First-principles data

[r2SCAN] monoclinic HfO2 (P21/c), Ba on Hf's site next to F on O's site, on the O site with 3 Hf neighbours at a mean 2.08 Å, net spin 1 μB at charge +2 and 0 μB at charge +1 (remark: one charge would lose its carrier to a band; from an extrapolated curve; such values missed their lab check): energy released on relaxing charge state +2 from the equilibrium geometry of charge state +1 to its own = 0.97 eV, Huang–Rhys factor in charge state +2, starting from the geometry of charge state +1 = 37
[DD-r2SCAN] diamond cubic Si (Fd-3m, No. 227), Se_Si-Cl_i, spin-polarized, total moment 0 μB at charge state +1 and 1 μB at charge state 0 (remark: it has rearranged away from the named sites; such values missed their lab check): energy released on relaxing charge state +1 from the equilibrium geometry of charge state 0 to its own = 0.02 eV, Huang–Rhys factor in charge state +1, starting from the geometry of charge state 0 = 0.75, effective vibrational energy ħΩ of the charge +1 state along the +1/0 configuration coordinate = 28 meV, energy released on relaxing charge state 0 from the equilibrium geometry of charge state +1 to its own = 0.02 eV, Huang–Rhys factor in charge state 0, starting from the geometry of charge state +1 = 0.70, effective vibrational energy ħΩ of the charge 0 state along the +1/0 configuration coordinate = 26 meV
[DD-r2SCAN] wurtzite GaN (P63mc, No. 186), F_N-Mn_Ga, spin-polarized, total moment 4 μB at charge state +2 and 5 μB at charge state +1 (remark: such values missed their lab check): energy released on relaxing charge state +2 from the equilibrium geometry of charge state +1 to its own = 0.67 eV, Huang–Rhys factor in charge state +2, starting from the geometry of charge state +1 = 14, effective vibrational energy ħΩ of the charge +2 state along the +2/+1 configuration coordinate = 42 meV, energy released on relaxing charge state +1 from the equilibrium geometry of charge state +2 to its own = 0.79 eV, Huang–Rhys factor in charge state +1, starting from the geometry of charge state +2 = 17, effective vibrational energy ħΩ of the charge +1 state along the +2/+1 configuration coordinate = 43 meV